Calculated properties

DFT (r2SCAN) predicts that As substituting for P in H2MnP2O7 in C2/c (1 in 8) has a lattice constant a of 7.135 Å, a lattice constant b of 7.905 Å, a lattice constant c of 9.445 Å, a mean distance from the doped site to its 4 nearest neighbours of 1.694 Å and a change in volume per atom of 1.398 %. HSE03 predicts that Si substituting for C in Nb2CN in P-6m2 (1 in 8) has a density of states within about 0.4 eV of the Fermi level of 0.348 states/eV per atom. hybrid DFT (HSE06) gives a P substitutional on As in Sr₂Ru₂As₂N in C2/m, no. 12 (1 in 8) (remark: doubtful: it includes the strain energy of another functional's geometry) a substitution energy of -0.3 eV. HSEsol gives the (11-20) surface of Ti3VCN3 in R3m (7.4 Å film) (remark: doubtful: it includes the strain energy of another functional's geometry) a surface energy of 3.1 J/m². DFT (r2SCAN) gives Y₄Zn₂Ge₂AsN₇ in Pm, no. 6 (far pair) an interaction energy of the pair (negative for attraction) of 1.170 eV. hybrid DFT (HSE06) gives the CdPo (110) surface in F4̄3m, no. 216 (14.2 Å film) a computed band gap of 1.0 eV. DFT (PBEsol) gives a (100) film of YRu₂GeSi (about 8 Å thick) a work function of 4.5 eV. vdW-DF-C09 gives an As substitutional on Se in Ag₃TeSe₃Br in R3m, no. 160 (1 in 12) a net spin moment of the cell of 0.998 μB and a largest spin moment on one atom of 0.450 μB. SOGGA predicts that the Rh₅Pt₂ (101) surface in I4/mmm, no. 139 (8.0 Å film) (remark: doubtful: it includes the strain energy of another functional's geometry) has a surface energy of 2.8 J/m². r2SCAN+SOC predicts that the LaRhCuZn (112̄0) surface in R3m, no. 160 (4.3 Å film) (remark: doubtful: it includes the strain energy of another functional's geometry) has a surface energy of 1.3 J/m². DFT (r2SCAN) gives P substituting for Te in AgCd2AlTe4 in I-42m (1 in 16) a substitution energy of 1.4 eV. mBEEF gives Ca₂FeRu₃Si₂P₂ in C2, no. 5 a density of states within about 0.4 eV of the Fermi level of 0.481 states/eV per atom. DFT-LDA predicts that an In substitutional on Pb in CsKCdPb in Ama2, no. 40 (1 in 8) (remark: doubtful) has a net spin moment of the cell of 0.001 μB and a largest spin moment on one atom of 0.000 μB. hybrid DFT (HSE06) gives the Y₂Fe₃Al (101̄0) surface in P6₃/mmc, no. 194 (8.9 Å film) a density of states within about 0.2 eV of the Fermi level of 0.419 states/eV per atom, a spin polarisation near the Fermi level of 7.44 % and a largest spin moment on one atom of 3.192 μB. DFT (PBEsol) gives a neutral vacant Cu site (site 2 of 3) in AuCu₆Sn₅ in P6̄m2, no. 187 (36-atom cell) a density of states within about 0.4 eV of the Fermi level of 0.380 states/eV per atom. r2SCAN+D3(BJ) gives Al3GaTe10 in P1 (remark: doubtful) a hole mass (harmonic mean over directions) of 0.337 m_e. DFT (r2SCAN) gives a H substitutional on O (next to 1 Mo) in CuMoO₄-III (1 in 16) (remark: not the ground state) a lattice constant a of 4.713 Å, a lattice constant b of 4.825 Å, a lattice constant c of 5.905 Å, a mean distance from the doped site to its nearest neighbour of 1.807 Å and a change in volume per atom of -0.360 %. DFT (PBEsol) predicts that MgYScAl in F-43m has a density of states within about 0.4 eV of the Fermi level of 0.655 states/eV per atom. MACE-MPA-0 (machine-learned potential) gives MoCo5 in P-62m a formation energy of 0.0 eV per atom. MACE-MPA-0 (machine-learned potential) predicts that a Ge substitutional on Au in delta-AuSn (1 in 16) has a substitution energy of 0.8 eV. DFT-LDA gives BaRh₂In₉ in P6/mmm, no. 191 a density of states within about 0.4 eV of the Fermi level of 0.321 states/eV per atom. DFT (r2SCAN) gives a Mn substitutional on Ni in Nb₃NiS₆ in P6₃22, no. 182 (1 in 4) a substitution energy of -1.3 eV. optB88-vdW predicts that the (010) surface of Cu2HgGeS3Te in Cm (11.9 Å film) has a computed band gap of 0.6 eV. DFT (r2SCAN) gives an Au substitutional on Zn (site 2 of 2) in CdZn₂S₃ in P6₃mc, no. 186 (1 in 16) (remark: doubtful: the moment doesn't fit the electron count, so bands are partly filled on this k-mesh) a net spin moment of the cell of 0.778 μB and a largest spin moment on one atom of 0.203 μB. DFT (r2SCAN) predicts that Sc₄Rh₂CoZn in R3̄m, no. 166 has a density of states within about 0.4 eV of the Fermi level of 0.508 states/eV per atom. DFT (r2SCAN) gives Sc₂Mn₂CSi₂ in I4/mmm, no. 139 a lattice constant a of 3.796 Å and a lattice constant c of 13.51 Å. BEEF-vdW gives a neutral vacant Ti site (site 1 of 2) in Ti₂PdSi₂ in C2/m, no. 12 (30-atom cell, from the pure elements) (remark: doubtful: it includes the strain energy of another functional's geometry) a formation energy of 2.6 eV. DFT (PBEsol) gives a neutral vacant Te site (site 3 of 4) in MgHg₄SeTe₄ in Imm2, no. 44 (30-atom cell, from the pure elements) a formation energy of 1.8 eV. DFT (r2SCAN) predicts that TaNb₇P₈ in Cmm2, no. 35 has a density of states within about 0.4 eV of the Fermi level of 0.211 states/eV per atom. MACE-MPA-0 (machine-learned potential) gives Ru₅Co₇ in P3m1, no. 156 a bulk modulus of 232 GPa. hybrid DFT (HSE06) predicts that HgGeSb₂ in I4̄2d, no. 122 (remark: doubtful) has a computed widest gap near the Fermi level of 0.224 eV and a computed gap between filled and empty levels of 0.224 eV. DFT (PBEsol) predicts that the Nb₃In (110) surface in P4/mmm, no. 123 (9.6 Å film) has a surface energy of 2.0 J/m².